First-principles data

When orthorhombic Ca$_{2}$Al$_{2}$O$_{5}$(110) with a hexagonal Hf(10-10) overlayer is calculated with r²SCAN+rVV10 with HSE06 band edges (remark: this method failed a lab check: a barrier's change between two metals on one substrate), the barrier height Φ$_{Bn}$ is 1.81 eV and the barrier height Φ$_{Bp}$ is 3.48 eV. We ran r2SCAN meta-GGA on YSi on SiGe(001) and found that its interfacial energy γ is 0.823 J m⁻².